compound; space group; system; method; remark; result
Ta4N5; I4/m; Be on Ta's site; PBEsol on r2SCAN geometries; not checked against measurements; Be impurity formation energy, referenced to bulk Be and bulk Ta 1.78 eV
bare MgO(100); -; "C atom (bonded to H and 2 C; one of 5 alike) of intact adsorbed aniline, coverage 0.71 per nm²"; r2SCAN ΔSCF on r2SCAN+rVV10 geometries; not checked against measurements; "core-electron binding-energy shift of C 1s relative to C bonded to H and 2 C in aniline vapour, averaged over 5 such atoms -0.30 eV; initial-state part of the C 1s shift (relative to C bonded to H and 2 C in gaseous aniline, a mean over 5 such atoms) 0.66 eV; final-state (screening) part of the C 1s shift (relative to C bonded to H and 2 C in gaseous aniline, a mean over 5 such atoms) -0.96 eV"
AlN; -; defect pair of a beryllium-for-aluminum substitution and a scandium-for-aluminum substitution, charge +1, spin 1, about C1 symmetry, nucleus: Al with 4 N at 1.86 to 1.89 Å, 1.89 Å from the atom with the most spin; PBEsol on HSE06 geometries; not a gapped ground state in this method; "²⁷Al nuclear quadrupole coupling constant (NQCC) 2.90 MHz; site spin magnetisation (Voronoi-cell integration) 0.000 electrons"
reaction Ru(C2H5)Cp(CO)2* + O* → Ru(cyclo[CCHCHCHCH])(C2H5)(CO)2* + OH* on Ru(0001) precovered with 5.0 O per nm²; -; 1.59 nm² cell; harmonic transition-state theory on optB88-vdW//rev-vdW-DF2; "the same calculation in rev-vdW-DF2 missed its lab check on clean surfaces' barriers; may be too fast, as any rise to the separated fragments isn't counted"; "log10 of the forward reaction rate per site in s⁻¹ at unit coverages and 200 °C 2.9; log10 of the forward reaction rate per site in s⁻¹ at unit coverages and 300 °C 4.5; log10 of the forward reaction rate per site in s⁻¹ at unit coverages and 400 °C 5.7"